| Formula | Symmetry | Functional | Result |
|---|---|---|---|
| InCuBaP2 | C2/m | HSE06 | calculated minimum direct band gap 0.96 eV; calculated band gap with SOC 0.83 eV |
| Fe2(OH)3Cl | C2/m | r²SCAN+U | average atomic basin volume of iron from Bader analysis 10.3 Å^3; average atomic basin volume of oxygen from Bader analysis 15.2 Å^3; average atomic basin volume of hydrogen from Bader analysis 2.6 Å^3; average atomic basin volume of chlorine from Bader analysis 28.1 Å^3 |
| Hf4AuSiC2 | P-6m2 | r²SCAN | ΔH_f -0.82 eV/atom |
| Zn7Ag2Y3 | R-3m | r²SCAN | plasma frequency 4.55 eV; rms band velocity at the Fermi level 5.11 ×10⁵ m/s; interconnect figure of merit ρλ 13.0 ×10⁻¹⁶ Ω m²; minimum plasma energy ħω_p 3.99 eV; largest principal value of ω_p 4.81 eV; electrical resistivity times electron mean free path (ρ·λ) for transport along the best axis 11.9 ×10⁻¹⁶ Ω m² |
| TlSbF6 | R-3m | r²SCAN shifted to the HSE06 gap | static index of refraction (electronic only) 1.57; optical permittivity ε_opt 2.48; real refractive index (589 nm) 1.59; optical birefringence (λ → ∞) 0.015; double refraction for 589 nm light 0.016; Abbe number 43 |
| IrY6Se5 | C2/m | r²SCAN | modulus of rigidity 41.4 GPa; modulus of elasticity 102 GPa; Poisson ratio 0.24; calculated density 6.27 g/cc; bulk modulus −V(∂P/∂V) 64.4 GPa; universal elastic anisotropy (A_U) 0.29 |
| NiFeTa4 | I422 | r²SCAN | reflectance (λ = 450 nm) 58 %; reflectance (λ = 550 nm) 59 %; reflectance (λ = 633 nm) 59 %; reflectance (λ = 650 nm) 59 % |
| ZrPoS | P3m1 | r²SCAN+rVV10 | calculated bandgap energy 0.00 eV |
| AlPd6Nb | P4/mmm | r²SCAN | absorption cross section per unit volume of a small sphere in water from 400 to 700 nm 9.3 μm²/μm³; absorption cross section per unit volume of a small sphere in water from 700 to 1350 nm 2.6 μm²/μm³ |
| PdIrCo2 | P4/mmm | r²SCAN | spectral width of the indefinite-permittivity range 0.00 eV; average interband ε₂ between 800 and 2500 nm 54 |
| PbSr3Te4 | Pmmm | r²SCAN+rVV10 | cell volume per atom 36.4 Å³/atom |
| C6H4CuN6O2 | P21/m | r²SCAN+rVV10 | ΔH_f -0.07 eV/atom |
| Rh3NiB3 | R-3 | r²SCAN | plasma frequency 3.13 eV; rms band velocity at the Fermi level 3.47 ×10⁵ m/s; interconnect figure of merit ρλ 18.8 ×10⁻¹⁶ Ω m²; minimum plasma energy ħω_p 3.04 eV; largest principal value of ω_p 3.30 eV; electrical resistivity times electron mean free path (ρ·λ) for transport along the best axis 16.4 ×10⁻¹⁶ Ω m² |
| ordered In1.75Ga0.25Sn | C2/m | r²SCAN | In 5s partial density of states at the Fermi level per eV per In atom 0.11; In 5p partial density of states at the Fermi level per eV per In atom 0.30; Ga 4s partial density of states at the Fermi level per eV per Ga atom 0.068; Ga 4p partial density of states at the Fermi level per eV per Ga atom 0.37; Sn 5s partial density of states at the Fermi level per eV per Sn atom 0.069; Sn 5p partial density of states at the Fermi level per eV per Sn atom 0.52 |
| AlZn2Pt3 | P-3m1 | r²SCAN | spectral width of the indefinite-permittivity range 0.00 eV; average interband ε₂ between 800 and 2500 nm 10 |
| FeYBa2O5 | Cmc21 | r²SCAN+U | energy separation to the next valence band of the same spin 0.00 eV |
| AlZnCu2 | P4/mmm | r²SCAN | principal EFG component V_zz at the Cu site -0.54 ×10²¹ V/m²; Cu-site field-gradient asymmetry parameter 0.00; magnitude of C_Q(Cu) 2.86 MHz; highest-frequency Cu NQR line 1.43 MHz; principal EFG component V_zz at the Zn site 0.04 ×10²¹ V/m²; Zn-site field-gradient asymmetry parameter 0.00 |
| GaTh | Pnma | r²SCAN | single-crystal elastic constant C11 133 GPa; single-crystal elastic constant C12 53.9 GPa; single-crystal elastic constant C13 56.4 GPa; single-crystal elastic constant C22 130 GPa; single-crystal elastic constant C23 40.9 GPa; single-crystal elastic constant C33 153 GPa |
| AlFeCr2 | F-43m | r²SCAN | number of electrons in occupied 3d states per Cr atom 5.1; occupied Cr 3d band centre relative to the VBM -2.39 eV; number of electrons in occupied 3d states per Fe atom 6.9; occupied Fe 3d band centre relative to the VBM -2.18 eV; number of electrons in occupied 3p states per Al atom 2.6; occupied Al 3p band centre relative to the VBM -3.40 eV |
| Ru2O5 | C2/m | r²SCAN | calculated minimum direct band gap 0.73 eV |
| InSr3 | P4/mmm | r²SCAN | modulus of rigidity 11.8 GPa; modulus of elasticity 29.1 GPa; Poisson ratio 0.23; calculated density 3.50 g/cc; bulk modulus −V(∂P/∂V) 18.0 GPa; universal elastic anisotropy (A_U) 0.51 |
| Na2Cs2B10O17 | C2/c | r²SCAN | CBM effective mass 0.64 m₀ |
| AgMg3Sr2 | R-3m | r²SCAN | (ρλ)_max (worst transport axis) 17.8 ×10⁻¹⁶ Ω m² |
| C4H4CuO6 | P21212 | r²SCAN+rVV10 | m*_h,b 5.4 m₀; m_h* (∥ a) 7.5 m₀; hole effective mass along the c axis 25 m₀ |
| TaCr2Ba4S9 | P321 | r²SCAN | cell volume per atom 24.2 Å³/atom |
| SrSc2Se4 | Cmcm | r²SCAN+rVV10 | magnitude of C_Q(Sc) 13.4 MHz; highest-frequency Sc NQR line 2.85 MHz |
| CoLa2GeO6 | P21/c | r²SCAN+U | single-crystal elastic constant C11 289 GPa; single-crystal elastic constant C12 117 GPa; single-crystal elastic constant C13 137 GPa; single-crystal elastic constant C22 235 GPa; single-crystal elastic constant C23 107 GPa; single-crystal elastic constant C33 257 GPa |
| CeLiI3 | P21/m | r²SCAN+U | CBM effective mass 3.60 m₀ |
| Pt2Rh2Ca3Ge4 | Immm | r²SCAN | DOS at the Fermi level 0.38 per eV per atom |
| La2Ni3PdP4 | P-4m2 | r²SCAN | B_0 137 GPa |
| Sn2PdBa8 | C2/m | r²SCAN | Fermi-level DOS including spin-orbit effects 0.65 per eV per atom |
| Pd6FeSc | Fm-3m | r²SCAN | first-neighbor distance r(Fe–Pd) 2.77 angstrom; first-neighbor distance r(Sc–Pd) 2.77 angstrom |